DFT results

orthorhombic ordered AlAs0.75Sb0.25 (Pmm2), +1% isotropic strain within the (001) plane by r²SCAN → lattice constant a 4.143 Å, b-axis length 8.296 Å, unit-cell parameter c 5.740 Å, ρ 3.825 g/cm3, average nearest-neighbor distance ⟨d_NN⟩ 2.495 Å, shortest Al nearest-neighbour distance 2.458 Å
tetragonal PdRh2Zn3 (P4/mmm), P = 4 GPa by GGA-PBEsol → DOS near E_F (about ±0.2 eV) 0.402 states/eV per atom